Calculations on Fe4Ni (I4/m) with PET-OMat-S (machine-learned potential) yield an elastic modulus C$_{44}$ of 104.1 GPa.
Calculations on Mg$_{2}$Zn$_{2}$Cd$_{2}$SSe$_{5}$ (P3m1) with PET-OMAD-S (machine-learned potential) yield an elastic modulus C$_{44}$ of 13.95 GPa, a highest zone-center phonon frequency of the computed cell of 315.2 1/cm and a mixing enthalpy with respect to P3m1 Mg$_{2}$Zn$_{4}$SSe$_{5}$ and P3m1 Mg$_{2}$Cd$_{4}$SSe$_{5}$ of 18.12 meV/atom.
Calculations on InGa$_{2}$AlO$_{6}$ (R3) with DFT (PBEsol) yield an elastic modulus C$_{44}$ of 83.84 GPa, a highest zone-center phonon frequency of the computed cell of 667.6 1/cm, a mixing enthalpy with respect to R3 Ga$_{3}$AlO$_{6}$ and R3 In$_{3}$AlO$_{6}$ of 21.03 meV/atom, a Poisson's ratio from the Hill-averaged bulk and shear moduli of 0.299, an aggregate compressional wave velocity V$_{P}$ of 7.261 km s⁻¹ and a transverse elastic wave velocity in the polycrystal of 3.886 km s⁻¹.
Calculations on HgZnTe$_{2}$ (P-4m2) with Stillinger-Weber (force field) yield an elastic modulus C$_{44}$ of 18.10 GPa, a Poisson's ratio from the Hill-averaged bulk and shear moduli of 0.342, an aggregate compressional wave velocity V$_{P}$ of 3.147 km s⁻¹, a transverse elastic wave velocity in the polycrystal of 1.542 km s⁻¹ and a Debye temperature Θ$_{D}$ from the average sound velocity of 164.3 K.
Calculations on Zn$_{5}$SeTe$_{4}$ (I-4) with Stillinger-Weber (force field) yield an elastic modulus C$_{44}$ of 28.18 GPa.
With SevenNet-l3i5 (machine-learned potential), we obtain for InAl$_{2}$GaO$_{6}$ (R3) an elastic modulus C$_{44}$ of 87.29 GPa, a highest zone-center phonon frequency of the computed cell of 681.1 1/cm, a mixing enthalpy with respect to R3 InAl$_{3}$O$_{6}$ and R3 InGa$_{3}$O$_{6}$ of 1.565 meV/atom, a Poisson's ratio from the Hill-averaged bulk and shear moduli of 0.282, an aggregate compressional wave velocity V$_{P}$ of 7.645 km s⁻¹ and a transverse elastic wave velocity in the polycrystal of 4.214 km s⁻¹.
Calculations on CaHgAs (P-62m) with PET-OMAD-S (machine-learned potential) yield an elastic modulus C$_{44}$ of 13.12 GPa.
Calculations on VTaC2 (P-6) with PET-OMAD-S (machine-learned potential) yield an elastic modulus C$_{44}$ of 114.1 GPa.
Calculations on In$_{6}$N$_{5}$P (P3m1) with GFN1-xTB (tight binding) yield an elastic modulus C$_{44}$ of 18.60 GPa, a Poisson's ratio from the Hill-averaged bulk and shear moduli of 0.348 and a Vickers hardness (empirical model) of 3.607 GPa.
Calculations on InAlO$_{3}$ (R3m) with DFT (PBE) yield an elastic modulus C$_{44}$ of 101.0 GPa, a Poisson's ratio from the Hill-averaged bulk and shear moduli of 0.296, an aggregate compressional wave velocity V$_{P}$ of 7.268 km s⁻¹, a transverse elastic wave velocity in the polycrystal of 3.910 km s⁻¹ and a Debye temperature Θ$_{D}$ from the average sound velocity of 580.2 K.
Calculations on MoGeSi (I4mm) with PET-OMat-S (machine-learned potential) yield an elastic modulus C$_{44}$ of 147.2 GPa.
Calculations on wurtzite magnesium selenide with DFT (PBEsol) yield an elastic modulus C$_{44}$ of 13.78 GPa, a Poisson's ratio from the Hill-averaged bulk and shear moduli of 0.363, an aggregate compressional wave velocity V$_{P}$ of 4.530 km s⁻¹, a transverse elastic wave velocity in the polycrystal of 2.101 km s⁻¹ and a Debye temperature Θ$_{D}$ from the average sound velocity of 237.3 K.
With MACE-MPA-0 (machine-learned potential), we obtain for Ga$_{4}$Al$_{4}$P$_{7}$As (P3m1) an elastic modulus C$_{44}$ of 35.49 GPa.
With SevenNet-l3i5 (machine-learned potential), we obtain for Mg2CdZnO4 (P3m1) an elastic modulus C$_{44}$ of 32.34 GPa.
Calculations on Cu3Au-type PtNi$_{3}$ with DFT (PBEsol) yield an elastic modulus C$_{44}$ of 140.9 GPa, a maximum spin magnetic moment on a single atom of 0.699 μ_B, a Poisson's ratio from the Hill-averaged bulk and shear moduli of 0.311, an aggregate compressional wave velocity V$_{P}$ of 5.293 km s⁻¹, a transverse elastic wave velocity in the polycrystal of 2.774 km s⁻¹ and a Debye temperature Θ$_{D}$ from the average sound velocity of 407.3 K.
With MACE-MPA-0+D3(BJ) (machine-learned potential), we obtain for CdTl$_{2}$In$_{2}$As$_{4}$Se (R3m) an elastic modulus C$_{44}$ of 11.73 GPa, a highest zone-center phonon frequency of the computed cell of 215.8 1/cm and a mixing enthalpy with respect to R3m CdIn$_{4}$As$_{4}$Se and R3m CdTl$_{4}$As$_{4}$Se of -1.602 meV/atom.
Calculations on NbMo$_{2}$ (P-3m1) with PET-OMAD-S (machine-learned potential) yield an elastic modulus C$_{44}$ of 91.72 GPa and a Poisson's ratio from the Hill-averaged bulk and shear moduli of 0.349.
Calculations on In$_{2}$PAs (P3m1) with PET-OMAD-S+D3(BJ) (machine-learned potential) yield an elastic modulus C$_{44}$ of 23.37 GPa, a Poisson's ratio from the Hill-averaged bulk and shear moduli of 0.316, an aggregate compressional wave velocity V$_{P}$ of 4.320 km s⁻¹, a transverse elastic wave velocity in the polycrystal of 2.243 km s⁻¹ and a Debye temperature Θ$_{D}$ from the average sound velocity of 252.3 K.
Calculations on CdSnSb$_{2}$ (R3m) with PET-OMAD-S (machine-learned potential) yield an elastic modulus C$_{44}$ of 13.98 GPa, a Poisson's ratio from the Hill-averaged bulk and shear moduli of 0.346, an aggregate compressional wave velocity V$_{P}$ of 3.234 km s⁻¹, a transverse elastic wave velocity in the polycrystal of 1.568 km s⁻¹ and a Debye temperature Θ$_{D}$ from the average sound velocity of 161.5 K.
Calculations on wurtzite gallium arsenide (P6$_{3}$mc) with DFT (PBEsol) yield an elastic modulus C$_{44}$ of 33.22 GPa.
Calculations on Sn$_{2}$GeSi (R3m) with PBE+D3 (remark: doubtful) yield an elastic modulus C$_{44}$ of 29.70 GPa, a Poisson's ratio from the Hill-averaged bulk and shear moduli of 0.224, a Vickers hardness (empirical model) of 5.006 GPa, an aggregate compressional wave velocity V$_{P}$ of 4.381 km s⁻¹, a transverse elastic wave velocity in the polycrystal of 2.612 km s⁻¹ and a Debye temperature Θ$_{D}$ from the average sound velocity of 280.6 K.
With PET-OMat-S+D3(BJ) (machine-learned potential), we obtain for InGaSe$_{2}$ (P-3m1) an elastic modulus C$_{44}$ of 8.63 GPa.
With PET-MAD-S 1.6 (machine-learned potential), we obtain for Sn$_{2}$AsI (R-3m) an elastic modulus C$_{44}$ of 24.45 GPa.
With SevenNet-l3i5 (machine-learned potential), we obtain for TaNbMoCo9 (R3m) an elastic modulus C$_{44}$ of 54.01 GPa, a highest zone-center phonon frequency of the computed cell of 278.6 1/cm and a mixing enthalpy with respect to R3m Ta$_{2}$MoCo$_{9}$ and R3m Nb$_{2}$MoCo$_{9}$ of 3.972 meV/atom.